Compound, Case, Method, Remark, Result
"Si(111), with one H on each top Si atom", "etch step (*Si)SiF3 + HCl(g) → *SiH + SiClF3(g) (HCl breaking the last Si-Si back bond; once the site has reacted with 2 HF), 1.15 nm² cell", transition-state theory on HSE06-D3(BJ)//r2SCAN+rVV10, r2SCAN+rVV10 missed its lab check on barriers; a higher saddle may lie on the way; other bonds change too, log10 of the reaction rate per free site (s⁻¹) from the gas at 1 Torr and 25 °C -25.0; log10 of the reaction rate per free site (s⁻¹) from the gas at 1 Torr and 250 °C -12.8; log10 of the reaction rate per free site (s⁻¹) from the gas at 1 Torr and 600 °C -6.3; log10 of the kinetic constant in s⁻¹ for the adsorbed molecule passing over the barrier at 25 °C -19.2; log10 of the kinetic constant in s⁻¹ for the adsorbed molecule passing over the barrier at 250 °C -5.8
α-cristobalite SiO₂(101) slab with 4.9 single Si–OH groups per square nanometer of surface, "reaction O-SiHCl2* + H → O-SiHCl* + HCl (ligand's removal by a hydrogen atom; following O-H* + SiHCl3 → O-SiHCl2* + HCl; the grafted Si is bonded to one O of the surface), cell area 1.63 nm²", transition-state theory on HSE06-D3(BJ)//r2SCAN+rVV10 with a ωB97M-V cluster correction, not checked against measurements, log10 of the reaction rate per free site (s⁻¹) from the gas phase at 1 Torr and 100 °C -7.7; log10 of the reaction rate per free site (s⁻¹) from the gas phase at 1 Torr and 200 °C -4.9; log10 of the reaction rate per free site (s⁻¹) from the gas phase at 1 Torr and 300 °C -3.0; log10 of the reaction rate per free site (s⁻¹) from the gas phase at 1 Torr and 400 °C -1.8
"Si0.5Ge0.5(100)-(2×1), with one H on each dimer atom", "etch step (*Si)Si(OH)3 + H2O(g) → *SiH + Si(OH)4(g) (H2O breaking the last Si-Si back bond; once the site has reacted with 2 H2O), at the Si that starts bonded to O at 1.63, O at 1.64, O at 1.65 and Si at 2.36 Å, whose 2.36 Å bond breaks, 1.22 nm² cell", transition-state theory on r2SCAN+rVV10, this method missed its lab check on barriers; one random arrangement of the alloy, log10 of the reaction rate per free site in s⁻¹ from the gas phase at 1 Torr and 25 °C -16.4; log10 of the reaction rate per free site in s⁻¹ from the gas phase at 1 Torr and 250 °C -8.7; log10 of the reaction rate per free site in s⁻¹ from the gas phase at 1 Torr and 600 °C -4.6; log base 10 of the per-second reaction rate constant of the adsorbed species at 25 °C -13.3; log base 10 of the per-second reaction rate constant of the adsorbed species at 250 °C -2.7; log base 10 of the per-second reaction rate constant of the adsorbed species at 600 °C 2.9
Ge(100)(2×1) with two H atoms per dimer (one on each Ge), "etch step (*Ge)2(*GeH)GeH + HF(g) → (*Ge)2(*GeH)GeF + H2(g) (HF replacing H), cell area 1.28 nm²", transition-state theory on rev-vdW-DF2//r2SCAN+rVV10, r2SCAN+rVV10 missed its lab check on barriers, log10 of the reaction rate per free site in s⁻¹ from the gas phase at 1 Torr and 25 °C -13.7; log10 of the reaction rate per free site in s⁻¹ from the gas phase at 1 Torr and 250 °C -6.2; log10 of the reaction rate per free site in s⁻¹ from the gas phase at 1 Torr and 600 °C -2.1; log base 10 of the per-second reaction rate constant of the adsorbed species at 25 °C -7.8; log base 10 of the per-second reaction rate constant of the adsorbed species at 250 °C 0.9
fluorinated (111)-oriented slab of bixbyite In₂O₃ with 3.4 × 10¹⁴ fluorine atoms per cm², "ligand transfer F* + SiCl2(CH3)2 → Cl* + SiFCl(CH3)2, which hands Cl to a top In atom (originally bonded to 3 O and 3 F), 1.78 nm² supercell", transition-state theory on rev-vdW-DF2//r2SCAN+rVV10, r2SCAN+rVV10 missed its lab check on barriers, log10 of the reaction rate per free site (s⁻¹) from the gas at 1 Torr and 150 °C -6.6; log10 of the reaction rate per free site (s⁻¹) from the gas at 1 Torr and 250 °C -5.4; log10 of the reaction rate per free site (s⁻¹) from the gas at 1 Torr and 350 °C -4.5; log10 of the kinetic constant in s⁻¹ for the adsorbed molecule passing over the barrier at 150 °C 1.3; log10 of the kinetic constant in s⁻¹ for the adsorbed molecule passing over the barrier at 250 °C 3.2; log10 of the kinetic constant in s⁻¹ for the adsorbed molecule passing over the barrier at 350 °C 4.5